Simulation summary

- zirconium palladium germanide ZrPdGe in Pnma, no. 62, r2SCAN-relaxed structure, b < a < c: hybrid DFT (HSE06) (remark: its Fermi surface is small, so slight doping could change this greatly) Sharvin conductance per unit area through the (001) plane 0.0306 ×10¹⁵ S/m², Sharvin conductance per unit area through the (100) plane 0.0314 ×10¹⁵ S/m², Sharvin conductance per unit area through the (010) plane 0.0471 ×10¹⁵ S/m², Sharvin conductance per unit area through the (110) plane 0.0448 ×10¹⁵ S/m², Sharvin conductance per unit area through the (101) plane 0.0309 ×10¹⁵ S/m², Sharvin conductance per unit area through the (011) plane 0.0440 ×10¹⁵ S/m²
- BaPdSi3 in I4mm, r2SCAN structure: LAK Sharvin conductance per unit area through the (001) plane 0.339 ×10¹⁵ S/m², Sharvin conductance per unit area through the (100) plane 0.536 ×10¹⁵ S/m², Sharvin conductance per unit area through the (110) plane 0.544 ×10¹⁵ S/m², Sharvin conductance per unit area through the (101) plane 0.517 ×10¹⁵ S/m², Sharvin conductance per unit area through the (111) plane 0.532 ×10¹⁵ S/m²
- Ba-Pt-Cd compound BaPtCd2 in Cmcm, no. 63, crystal structure from r2SCAN, cell edges a, c, b in order of increasing length: DFT (PBEsol) Sharvin conductance per unit area through the (111) plane 0.420 ×10¹⁵ S/m²
- titanium osmium silicide TiOsSi in Ima2, no. 46, at the r2SCAN equilibrium geometry, lattice constants ordered c < a < b: DFT (r2SCAN) Sharvin conductance per unit area through the (111) plane 0.215 ×10¹⁵ S/m²
- yttrium rhenium boride Y3ReB7 in Cmcm, no. 63, crystal structure from r2SCAN, cell edges a, c, b in order of increasing length: DFT (r2SCAN) Sharvin conductance per unit area through the (001) plane 0.177 ×10¹⁵ S/m², Sharvin conductance per unit area through the (100) plane 0.252 ×10¹⁵ S/m², Sharvin conductance per unit area through the (010) plane 0.173 ×10¹⁵ S/m², Sharvin conductance per unit area through the (110) plane 0.249 ×10¹⁵ S/m², Sharvin conductance per unit area through the (101) plane 0.245 ×10¹⁵ S/m², Sharvin conductance per unit area through the (011) plane 0.175 ×10¹⁵ S/m²
- MgAlSi in Pnma, r2SCAN structure, axes b < a < c: hybrid DFT (HSE06) Sharvin conductance per unit area through the (001) plane 0.568 ×10¹⁵ S/m², Sharvin conductance per unit area through the (100) plane 0.276 ×10¹⁵ S/m², Sharvin conductance per unit area through the (010) plane 0.650 ×10¹⁵ S/m², Sharvin conductance per unit area through the (110) plane 0.576 ×10¹⁵ S/m², Sharvin conductance per unit area through the (101) plane 0.412 ×10¹⁵ S/m², Sharvin conductance per unit area through the (011) plane 0.617 ×10¹⁵ S/m²
- Al-Mo compound Al8Mo3 in C2/m, no. 12: DFT (PBEsol) (remark: not checked against measurements; it has a gap in HSE06, so may be no metal) Sharvin conductance per unit area through the (111) plane 0.0179 ×10¹⁵ S/m², average Sharvin conductance per unit area over all plane orientations 0.0201 ×10¹⁵ S/m²
- Sr-Mg-In compound SrMgIn3 in I-4m2, no. 119, at the r2SCAN equilibrium geometry: r²SCAN+SOC Sharvin conductance per unit area through the (001) plane 0.215 ×10¹⁵ S/m², Sharvin conductance per unit area through the (100) plane 0.321 ×10¹⁵ S/m², Sharvin conductance per unit area through the (110) plane 0.350 ×10¹⁵ S/m², Sharvin conductance per unit area through the (101) plane 0.311 ×10¹⁵ S/m², Sharvin conductance per unit area through the (111) plane 0.340 ×10¹⁵ S/m²
- β-tungsten monoboride in Cmcm, no. 63: DFT (PBEsol) (remark: not checked against measurements) Sharvin conductance per unit area through the (111) plane 1.08 ×10¹⁵ S/m², average Sharvin conductance per unit area over all plane orientations 1.08 ×10¹⁵ S/m²
- Ta-Pd compound TaPd in P4/nmm, no. 129, at the r2SCAN equilibrium geometry: LAK Sharvin conductance per unit area through the (001) plane 0.391 ×10¹⁵ S/m², Sharvin conductance per unit area through the (100) plane 0.680 ×10¹⁵ S/m², Sharvin conductance per unit area through the (110) plane 0.649 ×10¹⁵ S/m², Sharvin conductance per unit area through the (101) plane 0.620 ×10¹⁵ S/m², Sharvin conductance per unit area through the (111) plane 0.629 ×10¹⁵ S/m²
- titanium germanide Ti6Ge5 in Ibam, no. 72, at the r2SCAN equilibrium geometry, lattice constants ordered c < a < b: r²SCAN+SOC Sharvin conductance per unit area through the (001) plane 0.440 ×10¹⁵ S/m², Sharvin conductance per unit area through the (100) plane 0.294 ×10¹⁵ S/m², Sharvin conductance per unit area through the (010) plane 0.208 ×10¹⁵ S/m², Sharvin conductance per unit area through the (110) plane 0.285 ×10¹⁵ S/m², Sharvin conductance per unit area through the (101) plane 0.410 ×10¹⁵ S/m², Sharvin conductance per unit area through the (011) plane 0.429 ×10¹⁵ S/m²
- MoPt2Si3 in Pmc21, r2SCAN structure, axes a < c < b: DFT (PBEsol) Sharvin conductance per unit area through the (111) plane 0.343 ×10¹⁵ S/m²
- Nb-Be compound NbBe12 in I4/mmm, no. 139, at the r2SCAN equilibrium geometry: r²SCAN+SOC Sharvin conductance per unit area through the (001) plane 0.593 ×10¹⁵ S/m², Sharvin conductance per unit area through the (100) plane 0.388 ×10¹⁵ S/m², Sharvin conductance per unit area through the (110) plane 0.410 ×10¹⁵ S/m², Sharvin conductance per unit area through the (101) plane 0.549 ×10¹⁵ S/m², Sharvin conductance per unit area through the (111) plane 0.522 ×10¹⁵ S/m²
- platinum telluride PtTe in R-3m, no. 166, at the r2SCAN equilibrium geometry: DFT (r2SCAN) (remark: without dispersion, so weakly bound layers or chains may lie too far apart) Sharvin conductance per unit area through the (0001) plane 0.496 ×10¹⁵ S/m², Sharvin conductance per unit area through the (10-10) plane 0.677 ×10¹⁵ S/m², Sharvin conductance per unit area through the (11-20) plane 0.679 ×10¹⁵ S/m², Sharvin conductance per unit area through the (10-11) plane 0.674 ×10¹⁵ S/m²
- body-centered cubic strontium, at the r2SCAN equilibrium geometry: DFT (PBEsol) Sharvin conductance per unit area through the (001) plane 0.226 ×10¹⁵ S/m², Sharvin conductance per unit area through the (110) plane 0.220 ×10¹⁵ S/m², Sharvin conductance per unit area through the (111) plane 0.223 ×10¹⁵ S/m²
- Y5Si3C in P63/mcm, no. 193, at the r2SCAN equilibrium geometry: DFT (PBEsol) Sharvin conductance per unit area through the (0001) plane 0.420 ×10¹⁵ S/m², Sharvin conductance per unit area through the (10-10) plane 0.173 ×10¹⁵ S/m², Sharvin conductance per unit area through the (11-20) plane 0.172 ×10¹⁵ S/m², Sharvin conductance per unit area through the (10-11) plane 0.344 ×10¹⁵ S/m²